First-principles data

| Crystal | Symmetry | Theory | Result |
|---|---|---|---|
| Sr4CdS5 | I4/mmm | r²SCAN | formation enthalpy -2.10 eV atom⁻¹ |
| BaBi2O4 | R-3m | r2SCAN+D4 | cell volume per atom 20.4 Å^3/atom |